Computed values

[DFT-PBEsol] NiTiSi4(11-20) (space group R-3m, rhombohedral), 7.3 Å film: surface energy = 1.6 J/m2
[r2SCAN+rVV10] Ni6AuCu2Sn3 (space group P-3m1), (10-10) surface, 3.6 Å film (remark: doubtful: it includes the strain energy of another functional's geometry): surface energy = 1.8 J/m2
[DFT-PBE] Si2CGe(11-20) (space group P3m1, trigonal), 3.5 Å film: surface energy = 0.3 J/m2
[PET-OMAD-S (machine-learned potential)] ZrN(10-10) (space group P63/mmc, hexagonal), 8.2 Å film: surface energy = 2.1 J/m2
[DFT-PBE] Pt3Ti3Ge2Si(1 0 0) (space group I-4m2, tetragonal), 4.2 Å film: surface energy = 1.6 J/m2
[DFT-PBEsol] InAuTe2(11-20) (space group R3m, rhombohedral), 6.8 Å film: surface energy = 0.3 J/m2
[PW91] TaBiTe4(1 0 0) (space group Pmn21, orthorhombic), 3.9 Å film (remark: doubtful: it includes the strain energy of another functional's geometry): surface energy = 0.1 J/m2
[DFT-PBE] Ti2CoPtSi2 (space group P21/m), (010) surface, 3.7 Å film (remark: doubtful: it includes the strain energy of another functional's geometry): surface energy = 2.2 J/m2
[PBE+D3] KCsTe3(1 1 0) (space group Cmc21, orthorhombic), 13.9 Å film (remark: doubtful: it includes the strain energy of another functional's geometry): surface energy = 0.3 J/m2
[DFT-r2SCAN] CoCuAl (space group I4mm), (110) surface, 6.0 Å film (remark: doubtful: it includes the strain energy of another functional's geometry): surface energy = 1.7 J/m2
[SevenNet-0 (machine-learned potential)] CeSrO3(11-20) (space group P3m1, trigonal), 3.8 Å film: surface energy = 0.7 J/m2
[DFT-PBEsol] PdCoAs(0 1 0) (space group Pnma, orthorhombic), 7.4 Å film (remark: doubtful: it includes the strain energy of another functional's geometry): surface energy = 1.7 J/m2